Computed values

MgScAu (space group P$\bar{6}$2m) | r²SCAN | formation energy per atom: -0.66 eV/atom
Pb$_{3}$Te$_{4}$ (space group R$\bar{3}$m) | r2SCAN+rVV10 | density of electronic states g(E) within roughly 0.2 eV on either side of the Fermi level: 0.643 states/eV per atom
Mn$_{2}$CrGeS$_{6}$ (space group R3) | PBEsol+DMFT | largest screened d-shell local moment in the paramagnetic phase: 3.780 μ_B | max. instantaneous d moment: 3.931 μ_B
Zr$_{2}$Co$_{2}$Ni (space group Immm) | r²SCAN | longest Co–neighbour distance in the first coordination sphere: 2.763 Å
PdNiSn$_{4}$ (space group P4/mmm), +0.75% [001] uniaxial strain | BLYP | density of electronic states g(E) within roughly 0.2 eV on either side of the Fermi level: 0.499 states/eV per atom | strain energy per atom: 0.392 meV atom⁻¹ | stress along the uniaxial loading direction (positive for tension): 0.510 GPa
beta-BaCu$_{2}$S$_{2}$, uniaxial strain ∥ [110]: +1.5%, transverse dimensions constant | PBE0 | computed band gap: 1.64 eV; vs lab value: unstrained BaCu2S2 (α, Pnma): band gap = 2.3 eV
epsilon-tellurium(IV) iodide, uniaxial strain ∥ [001]: +2.25%, transverse dimensions constant | PBE0@PBE | computed band gap: 3.11 eV
VRu$_{3}$ (space group P6$_{3}$/mmc) | PBEsol | density of electronic states g(E) within roughly 0.2 eV on either side of the Fermi level: 1.366 states/eV per atom
HfPd$_{8}$ (space group I4/mmm) | PBEsol | density of electronic states g(E) within roughly 0.2 eV on either side of the Fermi level: 0.948 states/eV per atom
CdCN2 (space group R-3m), -2.4% biaxial strain in the (0001) plane | vdW-DF-cx (remark: doubtful) | harmonic average of the effective mass of holes over crystal directions: 0.815 mₑ
W2Mo2Se3Te5 (space group Cm) | rev-vdW-DF2 | computed lowest direct band-gap energy E$_{dir}$: 0.954 eV
InYAl (space group P$\bar{6}$2m) | PET-MAD-S 1.6 (machine-learned potential) | bulk modulus B: 57 GPa
Pb$_{4}$GeS$_{5}$ (space group I4) | PBEsol | energy at which optical absorption first reaches 10 per micrometre: 1.296 eV | reflectance (589 nm): 49.61 % | 589 nm refractive index: 5.122 | 589 nm extinction coefficient: 1.784 | 193 nm refractive index: 1.015 | 193 nm extinction coefficient: 1.746
α-TiPt, +2% biaxial strain in (100), no Poisson relaxation | r²SCAN | mean NN distance: 2.754 Å | minimum first-shell distance around Pt: 2.754 Å | longest Pt–neighbour distance in the first coordination sphere: 2.960 Å
Y2FeAu (space group P4/mmm) | WC | spin polarisation in the vicinity of the Fermi level: -33.11 % | MAE per atom (> 0 for easy axis): -0.216 meV atom⁻¹ | E$_{MCA}$/V (easy axis positive): -1.690 MJ/m³ | orbital moment m$_{orb}$ of the most strongly magnetic element: 0.070 μ_B
TiSn2TaO6 (space group Fm-3m) | SevenNet-0 (machine-learned potential) | volume per atom: 13.0 A^3/atom
HgZn$_{4}$S$_{3}$Se$_{2}$ (space group Imm2) | HSE06 | formation energy per atom: -0.76 eV/atom
C$_{16}$H$_{12}$N$_{8}$Se$_{2}$ (space group P$\bar{1}$), pressurized to 3 GPa | rVV10 (remark: doubtful) | harmonic average of the effective mass of holes over crystal directions: 2.556 mₑ
NbSeS (space group P$\bar{3}$m1), P$\bar{3}$m1 atomic arrangement with 38% mixed pairs | r2SCAN+D3(BJ) | computed band gap: 0.00 eV
IrCu$_{6}$ (space group R$\bar{3}$m), -1% [0001] uniaxial strain | r²SCAN | average strain perpendicular to the loading direction: 0.240 %
K2NiPbO4 (space group P2/m), spins alternating (001) planes | r²SCAN | unit-cell parameter a: 5.559 Å | cell parameter along the b axis: 3.326 Å | cell length c: 6.308 Å | calculated density: 6.070 g/cm^3 | mean NN distance: 2.264 Å
YFe2C6 (space group P-31m) | PBEsol (remark: doubtful: the cell's symmetry or starting geometry may have kept it from a lower structure) | calculated density: 4.178 g/cm^3 | mean NN distance: 1.658 Å | unit-cell parameter a: 5.973 Å | cell length c: 3.508 Å | average distance from the C site to its 2 nearest neighbors: 1.632 Å
Li$_{4}$HgP$_{2}$ (space group R$\bar{3}$m) | r²SCAN | formation energy per atom: -0.64 eV/atom
CSe2 (space group P42/mnm), at 0.5 GPa | r2SCAN+D3(BJ) | volume per atom: 28.5 A^3/atom
NaMgAsO4 (space group I-4) | PBEsol (remark: doubtful) | harmonic average of the effective mass of holes over crystal directions: 5.954 mₑ
Sr2MnWO6 (space group P21/c), ε_biax = +2.4% in the (100) plane, all other strains zero | HSE06 (remark: not the ground state) | net magnetization: 0.50 μB per atom
Al3PAsSb (space group P3m1) | PBEsol | S-wave velocity of the polycrystalline material: 3.201 km s⁻¹ | Debye temperature (elastic): 367.5 K
indium pyrosilicate (space group Fd$\bar{3}$m) | HSE06 | computed band gap: 3.78 eV
BaGe2As2 (space group P42mc), +1.5% shear strain between [001] and [100] | r²SCAN | computed band gap: 0.42 eV
Ir2Sn2SeS (space group Pc) | r²SCAN (remark: doubtful) | harmonic average of the effective mass of holes over crystal directions: 0.334 mₑ
Fe$_{7}$Pb (space group I4/mmm) | r²SCAN | density of electronic states g(E) within roughly 0.2 eV on either side of the Fermi level: 0.563 states/eV per atom | spin polarisation in the vicinity of the Fermi level: -41.06 % | maximum local spin moment: 2.811 μ_B | orbital moment m$_{orb}$ of the most strongly magnetic element: 0.061 μ_B
Hf$_{5}$Au$_{3}$ (space group P4/mmm) | r2SCAN+rVV10 | computed band gap: 0.00 eV